Computed values

Calculations on NaInCl₄ (sodium indium chloride) [#82] with DSH yield a calculated E_g (direct) of 7.735 eV.
Calculations on ordered Nb₀.₂₅Ta₀.₇₅ [#123] with LDA yield a lowest q = 0 optical phonon frequency ν_opt (minus sign if imaginary) of 103.2 cm⁻¹.
Calculations on LiRhSe₂ (lithium rhodium selenide) [#166] with LDA yield a volume per atom of 17 Å^3/atom.
With r2SCAN+D4, we obtain for PNO [#24] ([100] axis strained uniaxially by -0.8%) a lowest q = 0 optical phonon frequency ν_opt (minus sign if imaginary) of 237.7 cm⁻¹, an average ε_∞ of 3.081 and a directionally averaged long-wavelength refractive index of 1.755.
Calculations on LiHBrI [#6] with r²SCAN yield an average ε_∞ of 3.031 and a directionally averaged long-wavelength refractive index of 1.741.
Calculations on HgNO₂ [#14] with HSE06+D3(BJ) (remark: doubtful: it relaxed to a cell whose proportions differ from the given one's by over 8%) yield a volume per atom of 17 Å^3/atom.
With HSE06, we obtain for Mg₆TiO₈ (magnesium titanium oxide) [#225] (+1.5% [001] uniaxial strain, lateral dimensions fixed) a lowest q = 0 optical phonon frequency ν_opt (minus sign if imaginary) of 182.0 cm⁻¹.
With r²SCAN, we obtain for ordered In₀.₇₅Al₀.₂₅P₀.₇₅As₀.₂₅ [#25] a ΔH_f of -0.4 eV per atom.